DFT results

According to rev-vdW-DF2, the band of the bend of OH bonded to Si (one mode per cell) at the reacting site before the step Hf-O-H* + InMe3 → Hf-O-InMe2* + CH4 (earlier: HfCl4 binds at O-H and loses Cl as HCl, then H2O replaces the grafted group's Cl with OH, releasing HCl (three times)) on α-cristobalite SiO2(101) with 4.9 single silanols per nm² (1.6 nm² cell) (remark: such values missed their lab check in r2SCAN+rVV10) has a harmonic wavenumber of 1073 cm-1.